r²SCAN run on CoAs [Pnma] (remark: the crystal is unstable) finished: energy released in the reaction with solid sulfur = 1.06 eV per S atom
r2SCAN+rVV10 run on orthorhombic NiTe2 [#58] (remark: the crystal is unstable) finished: energy released in the reaction with solid sulfur = 0.48 eV per S atom
r2SCAN+rVV10 run on monoclinic Ni3Te4 [#12] (remark: the crystal is unstable) finished: energy released in the reaction with solid sulfur = 1.10 eV per S atom
r²SCAN run on full-Heusler Co2FeSi finished: energy released in the reaction with solid sulfur = 0.75 eV per S atom, relative mass increase Δm/m0 for the first S uptake step = 79.4 %
r²SCAN run on monoclinic Rh3Te8 [#14] finished: energy released in the reaction with solid sulfur = 0.15 eV per S atom
r²SCAN run on hexagonal NiPdSi [#189] (remark: the crystal is unstable) finished: energy released in the reaction with solid sulfur = 0.68 eV per S atom
r²SCAN run on orthorhombic Pd2Sn [#62] finished: energy released in the reaction with solid sulfur = 0.48 eV per S atom, relative mass increase Δm/m0 for the first S uptake step = 19.3 %
r²SCAN run on monoclinic Fe3Pt8Al [#10] finished: energy released in the reaction with solid sulfur = 0.83 eV per S atom, relative mass increase Δm/m0 for the first S uptake step = 5.5 %
r²SCAN run on Nb2RuRh4Pt [I4/mmm] (remark: the crystal is unstable) finished: energy released in the reaction with solid sulfur = 1.81 eV per S atom
r²SCAN run on tetragonal NiPdAs [#129] (remark: the crystal is unstable) finished: energy released in the reaction with solid sulfur = 1.15 eV per S atom
r²SCAN run on hexagonal Pd6GaSb2 [#189] finished: energy released in the reaction with solid sulfur = 0.53 eV per S atom, relative mass increase Δm/m0 for the first S uptake step = 7.3 %
r²SCAN run on hexagonal Pd6SnGeSb [#174] finished: energy released in the reaction with solid sulfur = 0.43 eV per S atom, relative mass increase Δm/m0 for the first S uptake step = 13.5 %